DFT results

crystal & space group & system & method & result \\
\hline
InAlN2 & P3m1 & C substituting for N (next to 1 Al and 3 In), 12.5% C & r2SCAN & cell parameter a 3.304 Å; c 5.542 Å; avg. dopant–NN distance (4 neighbors) 2.077 Å; relative change in volume per atom 1.171 % \\
MoCo2B4 & Immm & - & r2SCAN & average DOS within approximately ±0.2 eV of the Fermi level 0.257 states/eV per atom \\
MoS$_{2}$Se$_{2}$W & P3m1, #156 & substitutional Re impurity at the Mo site, 1 in 4 & PBE+D3(BJ) & substitutional energy 1.78 eV \\
wolframite InO$_{4}$Ta & P2/c, #13 & neutral O vacancy (next to 1 In and 2 Ta), 24-atom cell & r2SCAN & mean radial shift ⟨Δr⟩ of the defect's first neighbours (negative if inward) -0.137 Å; largest host-atom relaxation distance 0.678 Å \\